Calculated properties

formula, system, theory, remark, result
Si at the (10-12)[1-210] symmetric tilt grain boundary in hcp Ru, "most stable site, one solute atom per 0.69 nm²", r2SCAN meta-GGA, -, shortest Si-Ru distance from the solute 2.51 Å; Bader charge of the Si solute 0.49 e; Voronoi volume of the Si solute 12.6 Å³
Si substituting for Ru at the Σ3 (111)[1-10] symmetric tilt grain boundary in RuAl with the CsCl structure, "lowest-energy site, one solute atom per 0.62 nm²", r2SCAN meta-GGA, -, shortest Si-Ru distance from the solute 2.33 Å; shortest Si-Al distance from the solute 2.53 Å; Bader charge of the Si solute -0.47 e; Voronoi volume of the Si solute 13.4 Å³
Si substituting for Al at the coincidence interface of RuAl(110) with Si-terminated 3C-SiC(111), "lowest-energy site, one solute atom per 1.64 nm², 13:20 surface unit cell match, twist angle 16.1°, SiC strain 0.8% and -1.3%", r2SCAN meta-GGA, "an idealized interface, with no sites tried inside the SiC; the host has moments that may be an artifact", shortest Si-Ru distance from the solute 2.39 Å; shortest Si-Si distance from the solute 2.52 Å; shortest Si-Al distance from the solute 2.91 Å; Bader charge of the Si solute 0.35 e; Hirshfeld magnetic moment of the Si solute 0.00 μB; Voronoi volume of the Si solute 13.1 Å³
Si at the coincidence interface of Ru(0001) with Si-terminated 3C-SiC(111), "lowest-energy site, one solute atom per 0.76 nm², 4:3 surface unit cell match, twist angle 30°, SiC strain 1.4% and 1.4%", r2SCAN meta-GGA, "an idealized interface, with no sites tried inside the SiC", shortest Si-Ru distance from the solute 2.52 Å; shortest Si-C distance from the solute 3.07 Å; shortest Si-Si distance from the solute 3.09 Å; Bader charge of the Si solute 0.45 e; Hirshfeld magnetic moment of the Si solute 0.00 μB; Voronoi volume of the Si solute 14.2 Å³